Computed values

Task: estimate the DFT (r2SCAN) result for the MgY3Ir3Zn2(010) surface in Amm2, #38 (slab thickness = 6.1 Å).
Answer: electronic density of states near the Fermi level (within about 0.2 eV) 0.538 states/eV per atom

Q: What does BEEF-vdW give for the (110) surface of Hf3CuC in Cmcm (12.6 Å film)?
A: The electronic density of states near the Fermi level (within about 0.2 eV) is 0.649 states/eV per atom.

Q: What does hybrid DFT (HSE06) give for Mo2Ge3 in C2/m, #12?
A: The electronic density of states near the Fermi level (within about 0.2 eV) is 0.340 states/eV per atom.

Q: What does DFT (r2SCAN) give for the Sr4Mg3Ag(110) surface in P4/mmm, #123 (slab thickness = 8.6 Å)?
A: The electronic density of states near the Fermi level (within about 0.2 eV) is 0.899 states/eV per atom.

Task: estimate the DFT (PBEsol) result for the B1 plutonium monoantimonide(001) surface (slab thickness = 15.4 Å).
Answer: electronic density of states near the Fermi level (within about 0.2 eV) 4.818 states/eV per atom, spin polarisation near the Fermi level 97.45 % and largest atomic spin magnetic moment 4.907 Bohr magnetons

Task: estimate the DFT (r2SCAN) result for the Zn3In(110) surface in Cmcm, #63 (slab thickness = 9.7 Å) (remark: doubtful).
Answer: electronic density of states near the Fermi level (within about 0.2 eV) 0.337 states/eV per atom

Task: estimate the hybrid DFT (HSE06) result for the IrCo(001) surface in I41/amd, #141 (slab thickness = 9.3 Å).
Answer: electronic density of states near the Fermi level (within about 0.2 eV) 0.528 states/eV per atom, spin polarisation near the Fermi level 1.94 % and largest atomic spin magnetic moment 2.172 Bohr magnetons

Q: What does MS-B86bl give for the SrRhAuGa2(110) surface in P4/nmm, #129 (slab thickness = 8.7 Å) (remark: doubtful)?
A: The electronic density of states near the Fermi level (within about 0.2 eV) is 0.420 states/eV per atom.

Task: estimate the HISS result for a (001) slab of VCuAl (thickness ≈ 8 Å).
Answer: electronic density of states near the Fermi level (within about 0.2 eV) 0.369 states/eV per atom

Q: What does BEEF-vdW give for the PdAg2(001) surface in Pnma, #62 (slab thickness = 4.5 Å) (remark: doubtful)?
A: The electronic density of states near the Fermi level (within about 0.2 eV) is 0.381 states/eV per atom.

Q: What does r2SCAN+rVV10 give for the Fe5O8(110) surface in C2/m, #12 (slab thickness = 9.5 Å)?
A: The electronic density of states near the Fermi level (within about 0.2 eV) is 0.222 states/eV per atom, the spin polarisation near the Fermi level is -99.96 % and the largest atomic spin magnetic moment is 3.986 Bohr magnetons.

Task: estimate the r2SCAN+rVV10 result for the Pt4NiAu(101) surface in P4/mmm, #123 (slab thickness = 10.7 Å).
Answer: electronic density of states near the Fermi level (within about 0.2 eV) 0.850 states/eV per atom, spin polarisation near the Fermi level -15.47 % and largest atomic spin magnetic moment 1.244 Bohr magnetons